PET-MAD-S 1.6 (machine-learned potential) predicts that rock-salt lanthanum mononitride has an arithmetic mean of the Voigt and Reuss shear moduli of 76.35 GPa, a Young's modulus (Voigt–Reuss–Hill average) of 193.0 GPa, a C11 of 252.9 GPa, a C12 of 77.69 GPa, a C44 of 69.64 GPa and a polycrystalline Poisson's ratio ν (Hill average) of 0.264. PBE predicts that HgMgSeTe [R3m] has an arithmetic mean of the Voigt and Reuss shear moduli of 13.68 GPa, a Young's modulus (Voigt–Reuss–Hill average) of 36.59 GPa, a C11 of 62.95 GPa, a C12 of 30.01 GPa and a C13 of 23.45 GPa.